DFT results

| formula | space group | system | method | remark | result |
|---|---|---|---|---|---|
| amorphous In-Ga-Zn oxide (In:Ga:Zn = 2:2:1) | - | H atom (of a hydroxyl; nearest O at 0.991 and 1.85 Å; its O has Ga at 1.88 Å (which has 4 O), Ga at 1.96 Å (4 O)) at interstitial H (charge +1; as a hydroxyl; nearest metals Ga at 2.4 Å, Ga at 2.4 Å, In at 2.9 Å, In at 3.1 Å and Ga at 3.1 Å) | r2SCAN meta-GGA | such values missed their lab check, which had only other elements; a learned potential made the glass | electric quadrupole coupling constant C_Q of the ²H nucleus 0.217 MHz; asymmetry parameter η of the electric field gradient tensor 0.10 |
| an extra Ru atom in amorphous NbN | - | relaxed from the largest voids, mean over sites | r2SCAN meta-GGA | a learned potential made the glass | Bader charge of Ru at the transition state of the easiest hop -0.02 e; volume assigned to ruthenium by Bader partitioning at the transition state of the lowest-activation-energy hop 16.7 Å3; magnetic moment of Ru at the easiest hop's saddle 0.0 μ_B; distance from Ru to its nearest atom at the easiest hop's saddle 2.00 Å |
| a-In–Ga–Zn–O with cation ratio In:Ga:Zn = 2:1:1 | - | O atom (neighbours Zn at 1.87 Å (which has 4 O), In at 2.16 Å (6 O), In at 2.25 Å (5 O), In at 2.26 Å (5 O); 2.75 Å from the defect) at an O vacancy (charge +2; the missing O was bonded to 3 In and 1 Zn; nearest metals In at 2.2 Å, In at 2.2 Å, In at 2.4 Å, Zn at 2.9 Å and In at 3.6 Å) | r2SCAN with a full core hole | such values missed their lab check; a learned potential made the glass; includes a lasting rearrangement of the glass | O K-edge NEXAFS onset shift referenced to the same atom without the defect 0.16 eV; defect-induced shift of the same atom's O K-edge absorption centroid 0.26 eV |
| wurtzite GaN | P63mc | interstitial H, charge -1 | HSE06 hybrid DFT | - | H self-force constant along the softest principal axis 5.5 eV/Å²; on-site force constant of H along the intermediate principal axis 7.6 eV/Å²; on-site force constant of H along the stiffest direction 7.6 eV/Å² |
| Zr₃NiO | Cmcm, no. 63 | structure optimized with r2SCAN, axes chosen so that b > c > a | r2SCAN + Boltzmann transport with a constant mean free path | this method missed its lab check | apparent carrier concentration from the magnitude of the mean Hall coefficient at 295 K 3.81 ×10²² cm⁻³; Hall mobility per nm of mean free path at 295 K 1.04 cm² V⁻¹ s⁻¹ |
| reaction AlCpI* → Al(Cp)* + I* on Al-terminated γ-TiAl(110) | - | - | harmonic transition-state theory on RPBE//rev-vdW-DF2 | - | log10 of the forward rate coefficient in s⁻¹ at 200 °C 11.5; log10 of the forward rate coefficient in s⁻¹ at 300 °C 11.7; log10 of the forward rate coefficient in s⁻¹ at 400 °C 11.8; log10 of the reverse rate constant in s⁻¹ at 300 °C, per site at unit coverages 10.6 |
| otherwise adsorbate-free Si(001)-(2×1) | - | reaction Cl* + H* → HCl(g) (recombinative desorption) at neighbouring atoms of two dimers in one row (Ge-Cl and Ge-H), surface cell area 2.36 nm² | HSE06-D3(BJ)//r2SCAN+rVV10 | not checked against measurements; a state with two lone dangling bonds may have a lower, spin-polarized form | reaction energy ΔEr to the isolated products 1.77 eV; energy of reaction to the adsorbed products (desorption not included) 1.34 eV; desorption energy of the gaseous product 0.42 eV |
| Mg–Ar pair (neutral atoms, isolated) | - | lowest-energy state found, classical scattering from the repulsive branch, as a function of c.m. collision energy | scalar-relativistic LDA | not checked against measurements | momentum-transfer cross section at 100 eV 3.07 Å²; momentum-transfer cross section at 300 eV 1.55 Å²; momentum-transfer cross section at 1000 eV 0.702 Å²; momentum-transfer cross section at 3000 eV 0.285 Å² |
| reaction CrO₂F₂(g) + e⁻ → CrO₂F⁺(g) + F⁻(g) + e⁻ | - | - | CCSD(T)//ωB97X-D3(BJ) | not checked against measurements; some of this molecule's thresholds have a large triples correction | thermodynamic energy threshold E_thr at 0 K 11.92 eV |
| unsupported (011) nanosheet comprising 8 cationic layers of orthorhombic Pca21-Hf₀.₅Zr₀.₅O₂ | - | [001] polar axis, Hf and Zr on alternating atomic planes, coverage per 37 Å² of 2 OH⁻ (positive face) and 2 H⁺ (negative face) | LDA on r2SCAN+rVV10 geometries | not checked against measurements | polymorph energy of the bulk from which the slab was cut, measured from the monoclinic (P21/c) bulk 43.3 meV per cation |
| H adatom on free-standing monolayer 2H-WTe₂ | - | - | r2SCAN+rVV10 + spin-orbit coupling | the same atoms are lower as another defect; such values missed their lab check | (+1/0) charge transition level above the VBM 0.43 eV; (+1/0) charge transition level below the CBM 0.43 eV; vacuum-aligned ε(+1/0) -4.16 eV; (0/-1) charge transition level above the VBM 0.90 eV; (0/-1) charge transition level below the CBM -0.04 eV; vacuum-aligned ε(0/-1) -3.69 eV |
| Ru vacancy in a stack of amorphous HfO2 between Ru(0001) electrodes | - | at interface 1, in the electrode monolayer next to the oxide, with 1 Hf–defect and 9 Ru–defect bonds, 10.5×10¹³ cm⁻² | DFT (PBEsol) | one site in one model; not checked against measurements | formation energy at the electrode's Fermi level (against hcp Ru) 1.87 eV |
| Nb-N bond breaking by aqueous H₃PO₄ etchant on surface-oxidized Nb nitride (surface cluster model NbO(OH)₂-NHNbO(OH)₂) | - | extra explicit waters: 3, etchant: 1 M, path: new group binds to the metal first | r2SCAN-D4/SMD//B3LYP-D4 | this method missed its lab check; includes the metal's uptake of water; the metal may hold too few waters; forms with a further bridge, which can be much lower, were left out | Gibbs free energy of the reactant complex relative to the separated reactants at 25 °C -43.0 kJ/mol; activation free energy from the separated reactants to the first transition state (Nb–O bond formation) at 25 °C -26.1 kJ/mol; G(first intermediate) − G(separated reactants) at 25 °C (intermediate with the bond intact and a new non-water group on the metal) -40.9 kJ/mol; ΔG of TS2 vs. separated reactants (H transfer, 25 °C) -43.6 kJ/mol; Gibbs free energy change at 25 °C from the separated reactants to the second intermediate, with the bond intact and a new non-water ligand on the metal center -90.7 kJ/mol; ΔG(TS3, Nb–O formation) vs. separated reactants at 25 °C -68.1 kJ/mol |
| amorphous InGaZnO4 (cooled at 3 K/ps) | - | O atom (bonded to 1 In and 2 Ga; 2.88 Å from the defect) at an O vacancy holding one H (charge -1; as H on metal; the missing O was bonded to 2 In and 1 Ga; nearest metals Ga at 1.7 Å, In at 1.8 Å, In at 2.2 Å, Ga at 3.3 Å and Zn at 3.5 Å) | r2SCAN meta-GGA | not checked against measurements; a learned potential made the glass; it may ionize in a larger cell; metals trap two of the electrons, and in HSE06 such forms are almost never as stable as charge +1; without the cell's charged background, about 0.2 eV higher per unit of positive charge; with the core hole its sign may differ | initial-state O 1s core-level shift (CLS) from the mean O binding energy in the defect-free film -0.62 eV; change in the atom's initial-state O 1s binding energy on introducing the defect -0.18 eV |
| CoSi₂(111) (bare, Si-Co-Si termination) | - | O atom (bonded to C and Si) of intact adsorbed Si(OEt)4, adsorbed at a surface density of 0.91 × 10¹⁴ per cm² | RPBE ΔSCF on r2SCAN+rVV10 geometries | its lab check passed, but had no case like this; the hole is probably overscreened in this small cell | binding energy Eb of the oxygen 1s level with respect to the Fermi energy after calibration to one experimental line 532.38 eV |
| breakdown of CCC(C)CCHC(C)O already adsorbed on ruthenium (101̄1) into CCC(C)CCHCO* and adsorbed C | - | - | RPBE//rev-vdW-DF2 | not checked against measurements | reaction energy with each species adsorbed separately -0.24 eV |
| bare Pnma-NiSi(010) (shortest cell edge along b) | - | surface Ni atom (bonded to 3 Si, and to O of the adsorbate; level with the adsorbate-free surface's top heavy atom; one of 2 alike) beside reacted O3 (split into O (on Si) and 2 × O (on Ni and Si)), adsorbed at a surface density of 0.89 × 10¹⁴ per cm² | RPBE ΔSCF on r2SCAN+rVV10 geometries | its lab check passed, but had no case like this; the thin slab distorts; the surface is metastable, as it has a lower form; other products may be lower | Ni 2p3/2 chemical shift referenced to the substrate's own Ni 2p3/2 line -1.16 eV |
| Si3≡C• dangling bond near the SiO₂/4H-SiC(11̄00) interface | - | interface 2, 1.4 Å inside the 4H-SiC | HISS | one site in one model; the same calculation in HSE06 failed its lab check | effective correlation energy U_eff at charge state 0 2.30 eV |
| C at the asymmetric 52.2° grain boundary (3 -4 0)/(2 -11 10) (Σ75) in bcc Mo | - | lowest arrangement found, 5.37 solute atoms per nm² | LAK + Landauer transport | the same calculation in r2SCAN missed its lab check on pure metals' clean boundaries | solute contribution to the specific grain boundary resistance 0.252 fΩ m²; RA 1.25 fΩ m²; mean electron reflection probability for incidence from the (3 4̄ 0) grain 59.0 %; mean electron reflection probability for incidence from the (2 1̄1 10) grain 58.4 %; Landauer conductance per unit cross-sectional area 0.4694 ×10¹⁵ S/m² |
| zinc-blende GaAs | F-43m | Ti on Ga's site, charge +1, no free-carrier scattering | r2SCAN + T-matrix and Boltzmann transport | this method missed its lab check on dopants that give free carriers; the defect's scattering is probably a little low | defect density required to reduce the lattice thermal conductivity by 10% at 300 K 1.7e+19 cm⁻³; defect density required to reduce the lattice thermal conductivity by 50% at 300 K 2.3e+20 cm⁻³ |
| Q³ α-cristobalite SiO₂(101) surface (4.9 SiOH nm⁻²) | - | band of the bend of OH bonded to Ru and Si (one mode per cell) at the reacting site after the step O-H* + RuCp2 → O-Ru(C5H5)* + CpH, 1.6 nm² supercell | rev-vdW-DF2 | such values missed their lab check in r2SCAN+rVV10; the product may have lower forms | wave number (harmonic) 956 cm⁻¹ |
| decomposition of surface-bound WOBr₂ to surface-bound WBr₂ and oxygen adatom on W(110) | - | - | harmonic transition-state theory on rev-vdW-DF2 | this method missed its lab check on barriers | log10 of the forward rate coefficient in s⁻¹ at 200 °C 8.9; log10 of the forward rate coefficient in s⁻¹ at 300 °C 9.5; log10 of the forward rate coefficient in s⁻¹ at 400 °C 9.9; log10 of the reverse rate constant in s⁻¹ at 300 °C, per site at unit coverages 1.5 |
| LiCu₂Ge | Fm3̄m, no. 225 | geometry optimized at the r²SCAN level | r2SCAN + spin-orbit coupling | - | ⟨vF⟩ 11.3 ×10⁵ m/s |
| a-Al₂O₃ with an OH site density of 7.2 sites/nm² | - | reaction O-H* + MoCl5 → O-MoCl4* + HCl at a full inhibitor layer of dichlorodimethylsilane (bound by SiMe2Cl2 + H* → SiC2H6Cl* + HCl; 3.6 per nm²), 1.11 nm² surface unit cell | r2SCAN+rVV10 | not checked against measurements; from a constrained structure, not a true saddle; one patch of a glass that a learned potential made; the slab has a lower form | transition-state energy relative to the separated reactants 4.21 eV; activation energy Ea referenced to the adsorbed state 4.72 eV; increase in TS energy caused by the inhibitor, relative to the uninhibited surface, each at its best site 5.53 eV |